DFT results

Crystal & Space group & System & Theory & Result & measured \\
\hline
Al3B5N8 & Pmm2 & at 2 GPa & rev-vdW-DF2 & unit cell dimension a 5.435 Å; b lattice parameter 6.235 Å; cell parameter along the c axis 4.813 Å; calculated density 2.515 g/cc; average nearest-neighbor distance 1.511 Å; d_min(B–first shell) 1.387 Å & - \\
TiTaSiGe & Pmm2, #25 & - & GGA-PBEsol & unit cell dimension a 3.516 Å; b lattice parameter 7.612 Å; cell parameter along the c axis 4.632 Å; calculated density 8.826 g/cc; average nearest-neighbor distance 2.582 Å; d_min(Ta–first shell) 2.564 Å & - \\
MgSiNSb & P3m1, #156 & - & GGA-PBEsol & unit cell dimension a 3.753 Å; cell parameter along the c axis 6.412 Å; calculated density 3.995 g/cc; average nearest-neighbor distance 2.040 Å; d_min(N–first shell) 1.709 Å; longest N–neighbour distance in the first coordination sphere 1.709 Å & - \\
GaAlBN3 & P3m1, #156 & - & GGA-PBE & unit cell dimension a 2.994 Å; cell parameter along the c axis 7.318 Å; calculated density 4.370 g/cc; average nearest-neighbor distance 1.739 Å; d_min(Al–first shell) 1.859 Å; longest Al–neighbour distance in the first coordination sphere 1.892 Å & - \\
zirconium ruthenium niobium nitride ZrRu2Nb2N5 & Imm2, #44 & at 15 GPa & GGA-PBE & unit cell dimension a 3.218 Å; b lattice parameter 4.310 Å; cell parameter along the c axis 14.63 Å; calculated density 8.988 g/cc; average nearest-neighbor distance 2.128 Å; d_min(N–first shell) 2.093 Å & - \\
TaAs & P-6m2 & -1.5% biaxial strain in the (0001) plane & GGA-PBE & unit cell dimension a 3.366 Å; cell parameter along the c axis 3.529 Å; calculated density 12.27 g/cc; average nearest-neighbor distance 2.625 Å; d_min(Ta–first shell) 2.625 Å; longest Ta–neighbour distance in the first coordination sphere 2.625 Å & - \\
Nb2MnCoSb2 & R3m & +3% uniaxial strain along [11-20] & GGA-PBE & unit cell dimension a 4.248 Å; cell parameter along the c axis 20.39 Å; calculated density 8.338 g/cc; average nearest-neighbor distance 2.533 Å; d_min(Nb–first shell) 2.457 Å; longest Nb–neighbour distance in the first coordination sphere 3.026 Å & - \\
NiAs-type SnCu & P63/mmc & +1% uniaxial strain along [0001] & r2SCAN meta-GGA & unit cell dimension a 4.134 Å; cell parameter along the c axis 5.054 Å; calculated density 8.092 g/cc; average nearest-neighbor distance 2.614 Å; d_min(Cu–first shell) 2.527 Å; longest Cu–neighbour distance in the first coordination sphere 2.701 Å & unstrained SnCu (NiAs type, P63/mmc): a = 4.198, c = 5.096 Å (298 K) \\